DFT results

1. β-Ga2O3 in C2/m, N on O's site, in its lowest form at each charge: DD-r²SCAN (remark: not checked against measurements) lowest eigenvalue of the elastic dipole tensor in charge state -1, with the Fermi level at the VBM (positive for lattice expansion) 3.2 eV, second-largest principal value of the elastic dipole tensor P_ij at q = -1 with the Fermi level at the valence band edge (positive sign for expansion) 4.6 eV, elastic dipole tensor, max. principal value (q = -1, E_F at VBM, > 0 for expansion) 5.5 eV